When a pair made of Sn replacing Ga and a H interstitial defect in beta-Ga2O3 (charge 0, at a 6-fold site of Ga, Cs symmetry, atom: the defect's H, with 2 Ga as neighbours) is calculated with DFT-r2SCAN, the angle between two H–Ga bonds at the central hydrogen atom is 108 deg.